First-principles data

DFT-r2SCAN run on Ir2Mg3P2 (Cmcm) finished: reflectivity for light of wavelength 450 nm = 41 %, reflectivity for light of wavelength 550 nm = 39 %, reflectivity for light of wavelength 633 nm = 46 %, reflectivity for light of wavelength 650 nm = 47 %
DFT-r2SCAN run on ZnZr2B2 (Cmmm) finished: reflectivity for light of wavelength 450 nm = 44 %, reflectivity for light of wavelength 550 nm = 47 %, reflectivity for light of wavelength 633 nm = 46 %, reflectivity for light of wavelength 650 nm = 46 %
DFT-r2SCAN run on PtHf2P2 (P63/mmc) finished: reflectivity for light of wavelength 450 nm = 49 %, reflectivity for light of wavelength 550 nm = 50 %, reflectivity for light of wavelength 633 nm = 52 %, reflectivity for light of wavelength 650 nm = 52 %
DFT-r2SCAN run on Pt7HfCa2As3 (I-4m2) finished: reflectivity for light of wavelength 450 nm = 48 %, reflectivity for light of wavelength 550 nm = 52 %, reflectivity for light of wavelength 633 nm = 52 %, reflectivity for light of wavelength 650 nm = 53 %
DFT-r2SCAN run on Sn4Ir4Y3 (Immm) finished: reflectivity for light of wavelength 450 nm = 38 %, reflectivity for light of wavelength 550 nm = 45 %, reflectivity for light of wavelength 633 nm = 45 %, reflectivity for light of wavelength 650 nm = 46 %
DFT-r2SCAN run on HfCoSi3 (Cmmm) finished: reflectivity for light of wavelength 450 nm = 48 %, reflectivity for light of wavelength 550 nm = 49 %, reflectivity for light of wavelength 633 nm = 48 %, reflectivity for light of wavelength 650 nm = 48 %
DFT-r2SCAN run on SnAl3Pt4La2 (P-4m2) finished: reflectivity for light of wavelength 450 nm = 46 %, reflectivity for light of wavelength 550 nm = 52 %, reflectivity for light of wavelength 633 nm = 58 %, reflectivity for light of wavelength 650 nm = 58 %
DFT-r2SCAN run on Eu2PtSi3 (P6/mmm) finished: reflectivity for light of wavelength 450 nm = 41 %, reflectivity for light of wavelength 550 nm = 39 %, reflectivity for light of wavelength 633 nm = 38 %, reflectivity for light of wavelength 650 nm = 38 %
DFT-r2SCAN run on InTiHfC (P-3m1) finished: reflectivity for light of wavelength 450 nm = 46 %, reflectivity for light of wavelength 550 nm = 52 %, reflectivity for light of wavelength 633 nm = 51 %, reflectivity for light of wavelength 650 nm = 51 %
DFT-r2SCAN run on SrPtAs2 (P2/m) finished: reflectivity for light of wavelength 450 nm = 39 %, reflectivity for light of wavelength 550 nm = 42 %, reflectivity for light of wavelength 633 nm = 44 %, reflectivity for light of wavelength 650 nm = 45 %
DFT-r2SCAN run on AlRh3Ca2 (R-3m) finished: reflectivity for light of wavelength 450 nm = 56 %, reflectivity for light of wavelength 550 nm = 62 %, reflectivity for light of wavelength 633 nm = 62 %, reflectivity for light of wavelength 650 nm = 61 %
DFT-r2SCAN run on IrY2Si (Amm2) finished: reflectivity for light of wavelength 450 nm = 55 %, reflectivity for light of wavelength 550 nm = 54 %, reflectivity for light of wavelength 633 nm = 55 %, reflectivity for light of wavelength 650 nm = 57 %
DFT-r2SCAN run on ScSbSe (P4/nmm) finished: reflectivity for light of wavelength 450 nm = 36 %, reflectivity for light of wavelength 550 nm = 42 %, reflectivity for light of wavelength 633 nm = 39 %, reflectivity for light of wavelength 650 nm = 39 %
DFT-r2SCAN run on MgNbCo2 (Fm-3m) finished: reflectivity for light of wavelength 450 nm = 57 %, reflectivity for light of wavelength 550 nm = 58 %, reflectivity for light of wavelength 633 nm = 56 %, reflectivity for light of wavelength 650 nm = 56 %
DFT-r2SCAN run on SnGaAuPdBa (P4/nmm) finished: reflectivity for light of wavelength 450 nm = 51 %, reflectivity for light of wavelength 550 nm = 61 %, reflectivity for light of wavelength 633 nm = 64 %, reflectivity for light of wavelength 650 nm = 65 %
DFT-r2SCAN run on Co3MgSi7 (R-3c) finished: reflectivity for light of wavelength 450 nm = 50 %, reflectivity for light of wavelength 550 nm = 52 %, reflectivity for light of wavelength 633 nm = 50 %, reflectivity for light of wavelength 650 nm = 49 %